Simulation summary

r²SCAN+rVV10 run on tetragonal PbSn₄Te₅ in I4/mmm, tetragonal (remark: doubtful: it includes the strain energy of another functional's geometry) finished: formation energy per atom = -0.32 eV atom⁻¹
DFT-r2SCAN run on Ba2TiRuO6 in Fm-3m, started as I4/m (remark: doubtful: it includes the strain energy of another functional's geometry) finished: formation energy per atom = -2.73 eV atom⁻¹
rev-vdW-DF2 run on monoclinic As₂Sb₂Se₃Te₃ in Cm, monoclinic finished: formation energy per atom = -0.10 eV atom⁻¹
PBE+U run on tetragonal Rb₂Cr₄O₉ in P4₂/m, tetragonal finished: formation energy per atom = -1.94 eV atom⁻¹
MACE-MPA-0+D3(BJ) (machine-learned potential) run on LiBaTiNbO6 in F-43m finished: formation energy per atom = -2.90 eV atom⁻¹
r²SCAN+D3(BJ) run on orthorhombic Ba₂PbP₂ in Cmc2₁, orthorhombic (remark: doubtful: it includes the strain energy of another functional's geometry) finished: formation energy per atom = -0.94 eV atom⁻¹
DFT (LDA) run on cubic ZnHfF₆ in Fm3̄m, cubic (remark: doubtful: it includes the strain energy of another functional's geometry) finished: formation energy per atom = -3.46 eV atom⁻¹
DFT (LDA) run on cubic PdPt₃ in Pm3̄m, cubic finished: formation energy per atom = -0.03 eV atom⁻¹
DFT-PBE run on orthorhombic SnPtS₃Se in Ima2, orthorhombic (remark: doubtful: it includes the strain energy of another functional's geometry) finished: formation energy per atom = -0.35 eV atom⁻¹
rev-vdW-DF2 run on trigonal ZrSnS₄ in P3m1, trigonal finished: formation energy per atom = -1.11 eV atom⁻¹
DFT (LDA) run on hexagonal SnZnSSe in P6̄m2, hexagonal (remark: doubtful: it includes the strain energy of another functional's geometry) finished: formation energy per atom = -0.40 eV atom⁻¹
PET-OMAD-S (machine-learned potential) run on Cu3Cl2Br in I4/mmm finished: formation energy per atom = -0.21 eV atom⁻¹
DFT (LDA) run on trigonal ZrSiGe₂ in P3m1, trigonal finished: formation energy per atom = 0.35 eV atom⁻¹
vdW-DF-cx run on orthorhombic Mg₅Zn₂Se₇ in Immm, orthorhombic finished: formation energy per atom = -1.11 eV atom⁻¹
PBE+U run on rhombohedral NaTi₂Ni₆O₁₃ in R3̄, rhombohedral finished: formation energy per atom = -1.72 eV atom⁻¹
DFT (LDA) run on rock-salt GeSe in Fm-3m (remark: doubtful: it includes the strain energy of another functional's geometry) finished: formation energy per atom = -0.23 eV atom⁻¹; vs observed: GeSe (Pnma): formation enthalpy -50.3 kJ/mol, or -0.26066 eV/atom (298.15 K)